{"compound": "CH₃C(CH₂)CH₂_ads → TMM_ads + H_ads on the (10-11) face of Ru", "system": "tmm: trimethylenemethane", "method": "RPBE//rev-vdW-DF2", "remark": "not checked against measurements", "reaction energy with each species adsorbed separately [eV]": -0.19}